Calculated properties

Q: What does HSE06+D3(BJ) give for C4H6AuF6N2P [Pa-3] (uniaxial strain ∥ [110]: -2%) (remark: doubtful: the cells may differ in a second way, such as a distortion that only some of them made, so their differences needn't come from the stated change)?
A: The calculated direct band gap is 5.888 eV.